Crystal	Case	Functional	Remark	Result
O_i point defect near the interface of a-Al$_{2}$O$_{3}$ on a-SiO$_{2}$	0.9 Å into the amorphous Al2O3 from interface 2, bonded to 4 Al at charge +2, bonded to 4 Al at charge -2	DFT-r2SCAN	one site in one model; a metastable level in HSE06; the glass itself may hold the carrier; the defect moves or rebonds away from this site; a charge may be bound only by the small cell; the same calculation in HSE06 missed its lab check	thermodynamic transition level ε(0/-1) relative to the valence band maximum of amorphous Al$_{2}$O$_{3}$ 0.54 eV; thermodynamic transition level ε(-1/-2) relative to the valence band maximum of amorphous Al$_{2}$O$_{3}$ 0.52 eV
Ga DB (Sb_2O back-bonded) near Al$_{2}$O$_{3}$/GaSb(001) with Ga termination	0.0 Å into the GaSb from interface 1, the upper cation-terminated (001) face of GaSb against Al2O3	DFT-HSE06	one site in one model; a metastable level; this method failed its lab check on Si and SiC	thermodynamic transition level ε(0/-1) relative to the valence band maximum of amorphous Al$_{2}$O$_{3}$ 3.36 eV; thermodynamic transition level (0/-1), energy below the conduction band minimum of amorphous Al$_{2}$O$_{3}$ 2.08 eV